DFT results

| Formula | Symmetry | System | Theory | Remark | Mean electron effective mass [m_e] |
|---|---|---|---|---|---|
| CdCl₆Sn | P312, no. 149 | - | PBEsol+D3 | - | 0.26 |
| calcium ferrite-type CaAl2O4 | Pnma | at 8 GPa | EV93 | - | 0.90 |
| F₃Xe | P2₁/c, no. 14 | - | HISS+SOC | doubtful | 4.11 |
| Ag₂Ba₂O₂Se | Immm, no. 71 | - | r²SCAN | - | 0.25 |
| As₂BiCa₄Mg₂Sb | Cm, no. 8 | under uniaxial strain of +1% in the [001] direction | LAK | - | 0.33 |
| Ag₂MgS₄Si | Pmn2₁, no. 31 | in the Ag₂CdSiS₄ lattice | r²SCAN | - | 0.25 |
| carbon disulfide (CS₂) | Cmce, no. 64 | external pressure of 3 GPa | mBEEF | - | 1.01 |
| CH₃N₃O₂Se | P1̄, no. 2 | in the CH₃N₃O₂S lattice | TM | - | 3.51 |
| ordered Mg₀.₄Cd₀.₆S₀.₂Se₀.₈ | Imm2, no. 44 | - | TASK | - | 0.23 |
| GdY3Lu4O12 | Pm | - | HISS | - | 0.48 |
| O₆PbSrTi₂ | P4/mmm, no. 123 | external pressure of 6 GPa | r²SCAN | doubtful | 0.65 |
| CsF₂I | R3̄m, no. 166 | - | HLE17 | - | 1.45 |